Simulation summary

DFT-PBE gives Cs2ZrF4Br2 in P4/mmm, tetragonal an average volume per atom of 28.0 Å^3/atom.